DFT results

Sn4Ge4Se5Te3 (Pm), sheet, 1 layer by r²SCAN+rVV10 (remark: doubtful: the cells may differ in a second way, such as a distortion that only some of them made, so their differences needn't come from the stated change) => cleavage energy 0.57 J m⁻²
In₃AuCa₃Ge₂ (P31m), neutral gold-on-indium antisite (Au_{In}), 27-site supercell by PBEsol => DOS within ~0.4 eV of EF 0.270 states/eV per atom
Ga₂Ni₂Sr, (001) film, approximately 9 Å thick, indexed in the ordered unit cell, with Au on the outermost Ni sites by HSE06 => work function 4.11 eV
BaCoO2 (P3121), (10-10) surface, 11.5 Å film by PBEsol => DOS within ~0.2 eV of EF 0.561 states/eV per atom, electron spin polarization in an energy window around EF -90.02 %, largest single-site spin moment (m_max) 2.251 Bohr magnetons
TlAsS₂ (P1̄), sheet, 1 monolayer by LDA => IP 5.14 eV
LaC₈ (P6/mmm) by TM => DOS within ~0.2 eV of EF 0.192 states/eV per atom
Ta6GeSe11 (P-62m), close pair by SG4 => DOS within ~0.4 eV of EF 0.667 states/eV per atom
ReTl₂Cl₆(111) (Fm3̄m), film thickness 11.2 Å by r2SCAN (remark: not the ground state) => IP 6.16 eV